{"compound": "silicon dioxide (SiO₂)", "space_group": "P2₁2₁2₁", "system": "Fe_Si (site 2 of 2), 1 in every 8 substituted", "method": "HSE", "calculated gap between the highest occupied and lowest unoccupied levels [eV]": 2.251, "total spin magnetic moment of the cell [μB]": 4, "maximum site-projected spin moment [μB]": 3.216}